First-principles data

the oxidative addition reaction Mo(CH2CHCHCH2)2 + CH4 → MoH(CH2CHCHCH2)2(CH3) in the gas phase was studied in transition-state theory with Eckart tunneling on ωB97M-V//ωB97X-D3(BJ) (remark: this method missed its lab check on rates; one step's saddle wasn't found in DFT; needs a change of spin, so may be far slower; another path, which needs no crossing of spins, may set the rate; may be far slower at low pressure), where its log10 of the reaction probability per collision (100 °C, singlet path, high-pressure limit) equals -7.6, its log10 of the reaction probability per collision (200 °C, singlet path, high-pressure limit) equals -7.1, its log10 of the reaction probability per collision (300 °C, singlet path, high-pressure limit) equals -6.7 and its log10 of the reaction probability per collision (400 °C, singlet path, high-pressure limit) equals -6.4.
Within transition-state theory with Eckart tunneling on ωB97M-V//ωB97X-D3(BJ), the ligand-exchange pathway from B(CH2CH3)(CH3)2 + Zn(C2H5)2 to B(CH2CH3)2(CH3) + Zn(C2H5)(CH3) in the gas phase (remark: not checked against measurements) is found to have a log10 of the reaction probability per collision (100 °C, high-pressure limit) of -9.8, a log10 of the reaction probability per collision (200 °C, high-pressure limit) of -9.3, a log10 of the reaction probability per collision (300 °C, high-pressure limit) of -8.9 and a log10 of the reaction probability per collision (400 °C, high-pressure limit) of -8.7.
Within transition-state theory with Eckart tunneling on ωB97M-V//ωB97X-D3(BJ), the gas-phase abstraction Ti(CH3CH(CH3)O)4 + H → Ti(CH3CH(CH3)O)3(CH3C(CH3)O) + H2 (remark: not checked against measurements) is found to have a log10 of the reaction probability per collision (100 °C, high-pressure limit) of -3.7, a log10 of the reaction probability per collision (200 °C, high-pressure limit) of -3.4, a log10 of the reaction probability per collision (300 °C, high-pressure limit) of -3.1 and a log10 of the reaction probability per collision (400 °C, high-pressure limit) of -3.0.
the gas-phase protolysis Sc(Me-amd)3 + H2O2 → Sc(Me-amd)2(OOH) + HMe-amd (HMe-amd: N,N'-dimethylacetamidine, Me-amd: N,N'-dimethylacetamidinate) was studied in transition-state theory with Eckart tunneling on ωB97M-V//ωB97X-D3(BJ) (remark: this method missed its lab check on rates; overstated, as the saddle lies below the reactants), where its log10 of the reaction probability per collision (100 °C, high-pressure limit) equals -0.1, its log10 of the reaction probability per collision (200 °C, high-pressure limit) equals -0.9, its log10 of the reaction probability per collision (300 °C, high-pressure limit) equals -1.8 and its log10 of the reaction probability per collision (400 °C, high-pressure limit) equals -2.5.